[DFT-r2SCAN] Sr₄TiN₄ in P-1, triclinic: electron DOS effective mass = 0.53 m₀, N_C (300 K) = 9.6e+18 cm^-3, energy separation between the two lowest conduction bands = 0.37 eV, hole mass = 1.6 m₀, hole DOS effective mass = 2.0 m₀, VB effective density of states at 300 K = 7.2e+19 cm^-3
[r2SCAN+rVV10] Ba₄As₂BrCl in P2/m, monoclinic: electron DOS effective mass = 1.1 m₀, N_C (300 K) = 2.7e+19 cm^-3, energy separation between the two lowest conduction bands = 0.00 eV, hole mass = 3.4 m₀, hole DOS effective mass = 7.3 m₀, VB effective density of states at 300 K = 4.9e+20 cm^-3
[r2SCAN+rVV10] FrCmSe4 in P4/nbm: electron DOS effective mass = 1.8 m₀, N_C (300 K) = 6.1e+19 cm^-3, splitting between the lowest CB and the next like-spin CB = 0.24 eV, hole mass = 0.60 m₀, hole DOS effective mass = 1.4 m₀, VB effective density of states at 300 K = 4.2e+19 cm^-3
[DFT-r2SCAN] CdZnS₂ in Pmc2₁, orthorhombic: electron DOS effective mass = 0.18 m₀, N_C (300 K) = 1.9e+18 cm^-3, energy separation between the two lowest conduction bands = 1.23 eV, hole mass = 0.94 m₀, hole DOS effective mass = 1.1 m₀, VB effective density of states at 300 K = 3e+19 cm^-3
[r2SCAN+U] 21R-Ba₇Ca₂Mn₅O₂₀: electron DOS effective mass = 5.7 m₀, N_C (300 K) = 3.4e+20 cm^-3, splitting between the lowest CB and the next like-spin CB = 0.03 eV, hole mass = 2.9 m₀, hole DOS effective mass = 2.8 m₀, VB effective density of states at 300 K = 1.2e+20 cm^-3
[DFT-r2SCAN] AgMgF₃ in R-3c, rhombohedral: electron DOS effective mass = 0.49 m₀, N_C (300 K) = 8.6e+18 cm^-3, energy separation between the two lowest conduction bands = 3.33 eV, hole mass = 6.2 m₀, hole DOS effective mass = 29 m₀, VB effective density of states at 300 K = 3.8e+21 cm^-3
[DFT-r2SCAN] ternary skutterudite Rh₂Ge₃S₃ in R-3, rhombohedral: electron DOS effective mass = 4.3 m₀, N_C (300 K) = 2.2e+20 cm^-3, energy separation between the two lowest conduction bands = 0.03 eV, hole mass = 0.31 m₀, hole DOS effective mass = 0.29 m₀, VB effective density of states at 300 K = 3.9e+18 cm^-3
[r2SCAN+rVV10] C₉H₁₂ClN₃O₄ in P-1, triclinic: electron DOS effective mass = 6.1 m₀, N_C (300 K) = 3.7e+20 cm^-3, energy separation between the two lowest conduction bands = 0.09 eV, hole mass = 7.9 m₀, hole DOS effective mass = 9.9 m₀, VB effective density of states at 300 K = 7.9e+20 cm^-3